Relaxed structures from a DFT study of VAl3 (I4/mmm); D022 structure, in tension along [100]

They can include metastable forms, forms that only their symmetry keeps from distorting, and reference structures, such as a clean host or a free molecule. Many lattices were held, and may come from another functional.

The crystal (VAl3), relaxed in r2SCAN with its tensile strain held at 1% and its other strains free:
{"group": "Immm", "cell": {"a": 3.728, "b": 3.779, "c": 8.225}, "sites": [["Al", "2c", 0, 0, 0.5], ["Al", "4j", 0, 0.5, 0.2507], ["V", "2a", 0, 0, 0]]}

The crystal (VAl3), relaxed in r2SCAN with its tensile strain held at 2.5% and its other strains free:
{"group": "Immm", "cell": {"a": 3.707, "b": 3.835, "c": 8.217}, "sites": [["Al", "2c", 0, 0, 0.5], ["Al", "4j", 0, 0.5, 0.2516], ["V", "2a", 0, 0, 0]]}

The crystal (VAl3), relaxed in r2SCAN with its tensile strain held at 5% and its other strains free:
{"group": "Immm", "cell": {"a": 3.673, "b": 3.929, "c": 8.208}, "sites": [["Al", "2c", 0, 0, 0.5], ["Al", "4j", 0, 0.5, 0.2533], ["V", "2a", 0, 0, 0]]}

The crystal (VAl3), relaxed in r2SCAN with its tensile strain held at 7.5% and its other strains free:
{"group": "Immm", "cell": {"a": 3.64, "b": 4.023, "c": 8.209}, "sites": [["Al", "2c", 0, 0, 0.5], ["Al", "4j", 0, 0.5, 0.2548], ["V", "2a", 0, 0, 0]]}

The crystal (VAl3), relaxed in r2SCAN with its tensile strain held at 10% and its other strains free:
{"group": "Immm", "cell": {"a": 3.603, "b": 4.116, "c": 8.219}, "sites": [["Al", "2c", 0, 0, 0.5], ["Al", "4j", 0, 0.5, 0.2564], ["V", "2a", 0, 0, 0]]}

The crystal (VAl3), relaxed in r2SCAN with its tensile strain held at 12.5% and its other strains free:
{"group": "Immm", "cell": {"a": 3.549, "b": 4.21, "c": 8.253}, "sites": [["Al", "2c", 0, 0, 0.5], ["Al", "4j", 0, 0.5, 0.2582], ["V", "2a", 0, 0, 0]]}

The crystal (VAl3), relaxed in r2SCAN with its tensile strain held at 13.75% and its other strains free:
{"group": "Immm", "cell": {"a": 3.513, "b": 4.256, "c": 8.285}, "sites": [["Al", "2c", 0, 0, 0.5], ["Al", "4j", 0, 0.5, 0.259], ["V", "2a", 0, 0, 0]]}

The crystal (VAl3), relaxed in r2SCAN with its tensile strain held at 17.5% and its other strains free:
{"group": "Immm", "cell": {"a": 3.012, "b": 4.397, "c": 8.825}, "sites": [["Al", "2c", 0, 0, 0.5], ["Al", "4j", 0, 0.5, 0.2589], ["V", "2a", 0, 0, 0]]}

The crystal (VAl3), relaxed in r2SCAN with its tensile strain held at 16.25% and its other strains free:
{"group": "Immm", "cell": {"a": 3.375, "b": 4.35, "c": 8.419}, "sites": [["Al", "2c", 0, 0, 0.5], ["Al", "4j", 0, 0.5, 0.2605], ["V", "2a", 0, 0, 0]]}

The crystal (VAl3), relaxed in r2SCAN with its tensile strain held at 15.62% and its other strains free:
{"group": "Immm", "cell": {"a": 3.452, "b": 4.326, "c": 8.341}, "sites": [["Al", "2c", 0, 0, 0.5], ["Al", "4j", 0, 0.5, 0.2603], ["V", "2a", 0, 0, 0]]}

The crystal (VAl3), relaxed in r2SCAN with its tensile strain held at 15% and its other strains free:
{"group": "Immm", "cell": {"a": 3.474, "b": 4.303, "c": 8.32}, "sites": [["Al", "2c", 0, 0, 0.5], ["Al", "4j", 0, 0.5, 0.2599], ["V", "2a", 0, 0, 0]]}

The crystal (VAl3), relaxed in PBEsol with its tensile strain held at 1% and its other strains free:
{"group": "Immm", "cell": {"a": 3.726, "b": 3.778, "c": 8.24}, "sites": [["Al", "2a", 0, 0, 0], ["Al", "4j", 0, 0.5, 0.2493], ["V", "2c", 0, 0, 0.5]]}

The crystal (VAl3), relaxed in PBEsol with its tensile strain held at 2.5% and its other strains free:
{"group": "Immm", "cell": {"a": 3.704, "b": 3.834, "c": 8.233}, "sites": [["Al", "2a", 0, 0, 0], ["Al", "4j", 0, 0.5, 0.2483], ["V", "2c", 0, 0, 0.5]]}

The crystal (VAl3), relaxed in PBEsol with its tensile strain held at 5% and its other strains free:
{"group": "Immm", "cell": {"a": 3.668, "b": 3.927, "c": 8.227}, "sites": [["Al", "2a", 0, 0, 0], ["Al", "4j", 0, 0.5, 0.2465], ["V", "2c", 0, 0, 0.5]]}

The crystal (VAl3), relaxed in PBEsol with its tensile strain held at 7.5% and its other strains free:
{"group": "Immm", "cell": {"a": 3.633, "b": 4.021, "c": 8.231}, "sites": [["Al", "2a", 0, 0, 0], ["Al", "4j", 0, 0.5, 0.2449], ["V", "2c", 0, 0, 0.5]]}

The crystal (VAl3), relaxed in PBEsol with its tensile strain held at 10% and its other strains free:
{"group": "Immm", "cell": {"a": 3.586, "b": 4.114, "c": 8.249}, "sites": [["Al", "2a", 0, 0, 0], ["Al", "4j", 0, 0.5, 0.2431], ["V", "2c", 0, 0, 0.5]]}

The crystal (VAl3), relaxed in PBEsol with its tensile strain held at 12.5% and its other strains free:
{"group": "Immm", "cell": {"a": 3.521, "b": 4.208, "c": 8.296}, "sites": [["Al", "2a", 0, 0, 0], ["Al", "4j", 0, 0.5, 0.2414], ["V", "2c", 0, 0, 0.5]]}

The crystal (VAl3), relaxed in PBEsol with its tensile strain held at 15% and its other strains free:
{"group": "Immm", "cell": {"a": 3.394, "b": 4.301, "c": 8.415}, "sites": [["Al", "2a", 0, 0, 0], ["Al", "4j", 0, 0.5, 0.24], ["V", "2c", 0, 0, 0.5]]}

The crystal (VAl3), relaxed in PBEsol with its tensile strain held at 14.37% and its other strains free:
{"group": "Immm", "cell": {"a": 3.45, "b": 4.278, "c": 8.358}, "sites": [["Al", "2a", 0, 0, 0], ["Al", "4j", 0, 0.5, 0.2403], ["V", "2c", 0, 0, 0.5]]}

The crystal (VAl3), relaxed in PBEsol with its tensile strain held at 13.75% and its other strains free:
{"group": "Immm", "cell": {"a": 3.474, "b": 4.255, "c": 8.337}, "sites": [["Al", "2a", 0, 0, 0], ["Al", "4j", 0, 0.5, 0.2407], ["V", "2c", 0, 0, 0.5]]}

The crystal (VAl3), relaxed in RPBE with its tensile strain held at 1% and its other strains free:
{"group": "Immm", "cell": {"a": 3.78, "b": 3.832, "c": 8.352}, "sites": [["Al", "2c", 0, 0, 0.5], ["Al", "4j", 0, 0.5, 0.2506], ["V", "2a", 0, 0, 0]]}

The crystal (VAl3), relaxed in RPBE with its tensile strain held at 2.5% and its other strains free:
{"group": "Immm", "cell": {"a": 3.759, "b": 3.889, "c": 8.344}, "sites": [["Al", "2c", 0, 0, 0.5], ["Al", "4j", 0, 0.5, 0.2516], ["V", "2a", 0, 0, 0]]}

The crystal (VAl3), relaxed in RPBE with its tensile strain held at 5% and its other strains free:
{"group": "Immm", "cell": {"a": 3.725, "b": 3.984, "c": 8.337}, "sites": [["Al", "2c", 0, 0, 0.5], ["Al", "4j", 0, 0.5, 0.2532], ["V", "2a", 0, 0, 0]]}

The crystal (VAl3), relaxed in RPBE with its tensile strain held at 7.5% and its other strains free:
{"group": "Immm", "cell": {"a": 3.691, "b": 4.079, "c": 8.339}, "sites": [["Al", "2c", 0, 0, 0.5], ["Al", "4j", 0, 0.5, 0.2548], ["V", "2a", 0, 0, 0]]}

The crystal (VAl3), relaxed in RPBE with its tensile strain held at 10% and its other strains free:
{"group": "Immm", "cell": {"a": 3.652, "b": 4.174, "c": 8.352}, "sites": [["Al", "2c", 0, 0, 0.5], ["Al", "4j", 0, 0.5, 0.2564], ["V", "2a", 0, 0, 0]]}

The crystal (VAl3), relaxed in RPBE with its tensile strain held at 12.5% and its other strains free:
{"group": "Immm", "cell": {"a": 3.592, "b": 4.268, "c": 8.392}, "sites": [["Al", "2c", 0, 0, 0.5], ["Al", "4j", 0, 0.5, 0.258], ["V", "2a", 0, 0, 0]]}

The crystal (VAl3), relaxed in RPBE with its tensile strain held at 15% and its other strains free:
{"group": "Immm", "cell": {"a": 3.472, "b": 4.363, "c": 8.504}, "sites": [["Al", "2c", 0, 0, 0.5], ["Al", "4j", 0, 0.5, 0.2595], ["V", "2a", 0, 0, 0]]}

The crystal (VAl3), relaxed in RPBE with its tensile strain held at 14.37% and its other strains free:
{"group": "Immm", "cell": {"a": 3.524, "b": 4.339, "c": 8.453}, "sites": [["Al", "2c", 0, 0, 0.5], ["Al", "4j", 0, 0.5, 0.2592], ["V", "2a", 0, 0, 0]]}

The crystal (VAl3), relaxed in RPBE with its tensile strain held at 13.75% and its other strains free:
{"group": "Immm", "cell": {"a": 3.546, "b": 4.316, "c": 8.433}, "sites": [["Al", "2c", 0, 0, 0.5], ["Al", "4j", 0, 0.5, 0.2588], ["V", "2a", 0, 0, 0]]}
